Crystal	Symmetry	Functional	Remark	Formation energy from the elements [eV per atom]
Mg2Zn3SSe4	R3m	DFT (PBEsol)	-	-0.89
rhombohedral AgPt	R$\bar{3}$m, rhombohedral	r2SCAN+rVV10	doubtful: it includes the strain energy of another functional's geometry	-0.03
hexagonal AlCrTaC	P$\bar{6}$m2, hexagonal	DFT-LDA	doubtful: it includes the strain energy of another functional's geometry	-0.33
tetragonal SnNbHf	I4/mmm, tetragonal	r2SCAN+rVV10	doubtful: it includes the strain energy of another functional's geometry	-0.37
MnAu5Cu6	Immm	DFT (r2SCAN)	-	-0.08
NdZnAsO	P4/nmm	DFT (PBEsol)	-	-1.80
hexagonal AlTi$_{4}$GeN$_{2}$	P$\bar{6}$m2, hexagonal	PET-OMat-S (machine-learned potential)	-	-1.22
In2Ga4TeS3Se2	Cm	rev-vdW-DF2	-	-0.52